Formula  Theory  Remark  DH_298 (bond dissociation enthalpy) [kJ/mol]  Reaction entropy at 298 K and 1 bar [J/(mol K)]
gas-phase reaction Ti(NMe2)(OMe)3 → Ti(OMe)3 + NMe2  PBE0-D3(BJ)  not checked against measurements  280.1  216